{"formula": "CdO3Zn2", "sg": "#9", "xc": "the study of doping limits (r²SCAN, against HSE06's band edges)", "n-type doping limit below the CBM [eV]": -1.98, "p-type doping limit above the VBM [eV]": 0.20}
{"formula": "Ag2Ga2Se3Te", "sg": "#5", "xc": "the study of doping limits (r²SCAN+rVV10, against HSE06's band edges)", "n-type doping limit below the CBM [eV]": 0.447, "p-type doping limit above the VBM [eV]": -0.03}
{"formula": "hexagonal GeSb4Te7", "xc": "the study of doping limits (r²SCAN+rVV10, against HSE06's band edges)", "n-type doping limit below the CBM [eV]": 0.533, "p-type doping limit above the VBM [eV]": -0.08}
{"formula": "Ge3Te2S", "sg": "P3m1", "xc": "the study of doping limits (r²SCAN+rVV10, against HSE06's band edges)", "n-type doping limit below the CBM [eV]": 0.78}
{"formula": "Er2O7Sn2", "sg": "#227", "xc": "the study of doping limits (r²SCAN, against HSE06's band edges)", "n-type doping limit below the CBM [eV]": 0.41, "p-type doping limit above the VBM [eV]": 1.01}
{"formula": "CaLa2Te4", "sg": "I-42d", "xc": "the study of doping limits (r²SCAN+rVV10, against HSE06's band edges)", "n-type doping limit below the CBM [eV]": -0.18, "p-type doping limit above the VBM [eV]": 1.06}
{"formula": "CuGa5Se8", "sg": "#111", "xc": "the study of doping limits (r²SCAN, against HSE06's band edges)", "n-type doping limit below the CBM [eV]": 0.377, "p-type doping limit above the VBM [eV]": 0.25}
{"formula": "HgSeTe2Zn2", "sg": "#36", "xc": "the study of doping limits (r²SCAN+rVV10, against HSE06's band edges)", "n-type doping limit below the CBM [eV]": 0.14, "p-type doping limit above the VBM [eV]": -0.40, "higher of the two doping limits, each measured into the gap from its band edge [eV]": 0.14}
{"formula": "AlCuS4Zn2", "sg": "#121", "xc": "the study of doping limits (r²SCAN, against HSE06's band edges)", "n-type doping limit below the CBM [eV]": 1.13, "p-type doping limit above the VBM [eV]": 0.42, "higher of the two doping limits, each measured into the gap from its band edge [eV]": 1.13}
{"formula": "Cu2SiO3", "sg": "P212121", "xc": "the study of doping limits (r²SCAN, against HSE06's band edges)", "n-type doping limit below the CBM [eV]": 0.997, "p-type doping limit above the VBM [eV]": -0.88}
{"formula": "Ruddlesden–Popper Ba3O7Zr2", "xc": "the study of doping limits (r²SCAN, against HSE06's band edges)", "n-type doping limit below the CBM [eV]": -0.41, "p-type doping limit above the VBM [eV]": 1.00}
{"formula": "orthorhombic HgO", "xc": "the study of doping limits (r²SCAN+rVV10, against HSE06's band edges)", "n-type doping limit below the CBM [eV]": -0.45, "p-type doping limit above the VBM [eV]": 0.40, "lesser of the p-type doping limit above EV and the n-type doping limit below EC [eV]": -0.45}